{"formula": "ordered BeSn0.5Ge0.5As2", "sg": "I-4", "case": "+2% biaxial strain parallel to (001), zero out-of-plane strain", "xc": "PBEsol", "min. optical phonon freq. at Γ (imag. as negative) [cm-1]": 86.04}